Simulation summary

| formula | symmetry | theory | remark | K/G | longitudinal elastic wave velocity (vl) [km/s] | transverse acoustic velocity [km/s] | Debye sound velocity vD [km/s] | Debye temperature [K] | minimum phonon thermal conductivity [W/(m K)] |
|---|---|---|---|---|---|---|---|---|---|
| YMg3Cu | #65 | r2SCAN meta-GGA | metallic, and in good metals electrons carry most of the heat | 1.98 | 5.05 | 2.78 | 3.10 | 330 | 0.76 |